{"compound": "Cs3Ag3Ta2S8", "space_group": "C2, monoclinic", "method": "r2SCAN+rVV10", "hole effective mass along b [m_e]": 0.79, "effective mass of holes at 12° to the bc-plane normal [m_e]": 21, "hole mass 12° off the c-axis [m_e]": 30}
{"compound": "Rb2PdBrCl3", "space_group": "Amm2, orthorhombic", "method": "r2SCAN+rVV10", "mh* along a [m_e]": 2.3, "hole effective mass along b [m_e]": 48}